Computed values

Crystal & System & Theory & Remark & Isotropic ⁶⁹Ga hyperfine coupling a [MHz] & Axial ⁶⁹Ga hyperfine coupling b (A∥ = a + 2b) [MHz] \\
\hline
hexagonal GaN & Mn_{Ga}-Cd_{Ga} complex, charge +1, spin 1, about Cs symmetry, nucleus: Ga with 4 N at 1.88 to 2.05 Å, 3.26 Å from the atom with the most spin, mean of 2 alike & r²SCAN on HSE06 geometries & the isotropic part lacks core polarization; in a test radical the isotropic part was over 25% off the all-electron value & 25.4 & 1.84 \\
monoclinic Ga2O3 & point defect C_{i}, charge +1, spin 1/2, about C1 symmetry, nucleus: Ga with 6 O at 1.91 to 2.10 Å, 2.76 Å from the atom with the most spin & HSE06 hybrid DFT & this charge is never the stable one; the isotropic part lacks core polarization & 82.8 & 2.20 \\